Simulation summary

At the transition-state theory on HSE06-D3(BJ)//r2SCAN+rVV10 level, the reaction O-H* + Mo(C6H6)2 → O-Mo(C6H6)(C6H6·H)* on a-Ta2O5 with an OH site density of 4.7 sites/nm² (at a gas pressure of 10 Pa, in a 1.27 nm² simulation cell) (remark: r2SCAN+rVV10 missed its lab check on sticking probabilities; a lower path may exist; one patch of a glass that a learned potential made; the slab has a lower form) shows an Arrhenius activation energy referenced to the adsorbed state at 250 °C of 1.24 eV, a log10 of the rate constant from the adsorbed state in s⁻¹ at 250 °C of -0.1 and a decadic logarithm of the reverse reaction rate constant, k in s⁻¹, at 250 °C of 2.7. According to rev-vdW-DF2, an ordered monolayer of the alcohol C18H38O (R-OH → RO* + ½ H2, R = octadecyl) on bare (110)-oriented molybdenum surface (packing density 3.58 molecules/nm², 1 per supercell) has a number of gauche dihedrals in the tail chains of 0 per cell, a ⟨N_bonds⟩ (molecule–surface) of 3 per molecule and a mean bond length between adsorbate O and surface Mo of 2.20 Å. At the scalar-relativistic MP2 level, an isolated system of one neutral helium atom and one neutral ruthenium atom (b = 0 trajectory on the lowest electronic state found, as a function of relative translational energy) (remark: not checked against measurements) shows a minimum internuclear distance at a collision energy of 1 eV of 1.651 Å, a minimum internuclear distance at a collision energy of 3 eV of 1.328 Å, a minimum internuclear distance at a collision energy of 10 eV of 1.083 Å, a minimum internuclear distance at a collision energy of 30 eV of 0.860 Å, a minimum internuclear distance at a collision energy of 100 eV of 0.625 Å and a minimum internuclear distance at a collision energy of 300 eV of 0.4411 Å. According to hybrid DFT (HSE06), near-interface Ga_Hf in an a-HfO2/a-InGaZn4O7 stack (z = 0.7 Å into a-HfO2 (z = 0 at interface 1), bonding neighbors: 5 O) (remark: one site in one model; a metastable level; the glass itself may hold the carrier; this method missed its lab check) has a +1/0 trap level above the valence band edge of amorphous InGaZn4O7 of 1.50 eV, a trap level (+1/0) below EC of a-InGaZn4O7 of 0.97 eV, a +1/0 trap level above the valence band edge of amorphous HfO2 of 1.22 eV and a trap level (+1/0) below EC of a-HfO2 of 4.33 eV.